First-principles data

| Compound | Symmetry | Case | Theory | Result |
|---|---|---|---|---|
| L12 Pt$_3$Zr | Pm-3m | - | optB88-vdW | softest optical mode frequency at q = 0 (negative if unstable) 106.2 cm^-1 |
| AgNi$_7$ | Fm-3m | cell parameters taken from Pd$_7$Ag | HSE06 | softest optical mode frequency at q = 0 (negative if unstable) 70.31 cm^-1 |
| Be$_3$S$_5$Se$_3$Zn$_5$ | P3m1 | - | PET-OMat-S+D3(BJ) (machine-learned potential) | softest optical mode frequency at q = 0 (negative if unstable) 31.63 cm^-1 |
| BaBr$_6$Ca$_2$ | P-31m | ε = +2.4% along [0001], all other strain components zero | r2SCAN | softest optical mode frequency at q = 0 (negative if unstable) 29.83 cm^-1 |
| MgPbSn$_2$Te$_4$ | P2/m | - | PET-MAD-S 1.6 (machine-learned potential) | softest optical mode frequency at q = 0 (negative if unstable) 28.07 cm^-1 |
| ordered Cd$_2$Sn$_{0.5}$Si$_{0.5}$O$_4$ | F-43m | - | r2SCAN | softest optical mode frequency at q = 0 (negative if unstable) 55.60 cm^-1; lattice thermal conductivity at 300 K, averaged over x, y and z 4.779 W/(m K); lattice thermal conductivity (κ$_{xx}$ + κ$_{yy}$ + κ$_{zz}$)/3 at 300 K with one isotope per element 4.829 W/(m K) |
| Bi$_3$GaZr$_2$ | P-4m2 | - | HSE06 | softest optical mode frequency at q = 0 (negative if unstable) 64.31 cm^-1 |
| MgCu2GeTe4 | I-42m | at 2 GPa | PBEsol | softest optical mode frequency at q = 0 (negative if unstable) 34.66 cm^-1 |
| orthorhombic perovskite O$_3$SrZr | Pnma | - | r2SCAN | softest optical mode frequency at q = 0 (negative if unstable) 95.35 cm^-1; average high-frequency dielectric constant 4.246; mean long-wavelength refractive index 2.061 |
| tau-AlMn | - | +0.5% axial strain in the [100] direction | r2SCAN | softest optical mode frequency at q = 0 (negative if unstable) 279.6 cm^-1 |
| ordered Cd$_{0.8}$Zn$_{0.2}$S$_{0.2}$Te$_{0.8}$ | R3m | - | Stillinger-Weber (force field) | softest optical mode frequency at q = 0 (negative if unstable) 31.39 cm^-1 |
| Cs$_2$Mg$_2$S$_4$Sr | C2/m | -0.8% biaxial strain parallel to (001) | MACE-MPA-0+D3(BJ) (machine-learned potential) | softest optical mode frequency at q = 0 (negative if unstable) 40.96 cm^-1 |
| BCCo$_4$Sc$_2$Si$_2$ | Amm2 | - | PBEsol | softest optical mode frequency at q = 0 (negative if unstable) 130.0 cm^-1 |
| AsAuBa | P-6m2 | - | LDA | softest optical mode frequency at q = 0 (negative if unstable) 64.19 cm^-1 |
| β-NaFeO2-type MgN$_2$Si | - | +2.25% biaxial strain parallel to (100), zero out-of-plane strain | r2SCAN | softest optical mode frequency at q = 0 (negative if unstable) 220.6 cm^-1; average high-frequency dielectric constant 4.142; mean long-wavelength refractive index 2.035 |
| AlRu$_3$ | Fm-3m | cell parameters taken from Fe$_3$Al | MACE-MPA-0 (machine-learned potential) | softest optical mode frequency at q = 0 (negative if unstable) 229.9 cm^-1 |
| ordered Sc$_{0.375}$In$_{0.375}$Al$_{0.25}$N | P2/m | - | r2SCAN | softest optical mode frequency at q = 0 (negative if unstable) 120.0 cm^-1; average high-frequency dielectric constant 7.547; mean long-wavelength refractive index 2.747 |
| ordered Hf$_{0.5}$Zr$_{0.5}$NbV$_2$Ge$_2$ | I4mm | - | r2SCAN | softest optical mode frequency at q = 0 (negative if unstable) 92.19 cm^-1 |
| AuF$_6$Fe | R-3 | -0.8% biaxial strain parallel to (10-10) | PBEsol | softest optical mode frequency at q = 0 (negative if unstable) 74.15 cm^-1 |
| CGe$_3$Si$_6$Sn$_2$ | C2 | -0.8% biaxial strain parallel to (001) | SevenNet-0 (machine-learned potential) | softest optical mode frequency at q = 0 (negative if unstable) 67.19 cm^-1 |
| O$_6$SbScSr$_2$ | R-3 | - | r2SCAN | softest optical mode frequency at q = 0 (negative if unstable) 15.36 cm^-1; average high-frequency dielectric constant 3.895; mean long-wavelength refractive index 1.974; optical anisotropy Δn (n$_e$ − n$_o$) -0.017 |
| TiCr5 | C2/m | -2.4% biaxial strain in the (010) plane | HSE06 | softest optical mode frequency at q = 0 (negative if unstable) 217.9 cm^-1 |
| Pb2InO3F | P4/nmm | - | PBEsol | softest optical mode frequency at q = 0 (negative if unstable) -141.1 cm^-1; average high-frequency dielectric constant 6.012; mean long-wavelength refractive index 2.452 |
| Cl$_6$Li$_2$RbY | R-3 | at p = 2 GPa | r2SCAN+D3(BJ)-ATM | softest optical mode frequency at q = 0 (negative if unstable) 54.24 cm^-1; average high-frequency dielectric constant 2.574; mean long-wavelength refractive index 1.604; optical anisotropy Δn (n$_e$ − n$_o$) -0.081 |
| Al$_4$Ga$_2$Sr | Cmmm | - | PET-OMAD-S (machine-learned potential) | softest optical mode frequency at q = 0 (negative if unstable) 74.93 cm^-1 |
| AlAs$_6$In$_6$Sb | R3m | - | r2SCAN | softest optical mode frequency at q = 0 (negative if unstable) 24.80 cm^-1 |
| Fe$_2$ILiO$_6$ | R3 | - | PBEsol | softest optical mode frequency at q = 0 (negative if unstable) 125.7 cm^-1 |
| Ba$_2$CaS$_3$ | Immm | cell parameters taken from Ba$_2$SrS$_3$ | r2SCAN | softest optical mode frequency at q = 0 (negative if unstable) 34.26 cm^-1; average high-frequency dielectric constant 4.389; mean long-wavelength refractive index 2.095 |
| MgTe | R-3m | - | vdW-DF | softest optical mode frequency at q = 0 (negative if unstable) 60.34 cm^-1 |
| CS$_2$ | C2/c | - | rVV10 | softest optical mode frequency at q = 0 (negative if unstable) 62.50 cm^-1 |
| BN | Fmm2 | +1.8% shear strain between [001] and [010] | LDA | softest optical mode frequency at q = 0 (negative if unstable) 730.4 cm^-1 |
| ordered In$_{0.5}$Ga$_{0.25}$Al$_{0.25}$P | Cm | -3.6% biaxial strain parallel to (100), zero out-of-plane strain | PBEsol | softest optical mode frequency at q = 0 (negative if unstable) 48.09 cm^-1 |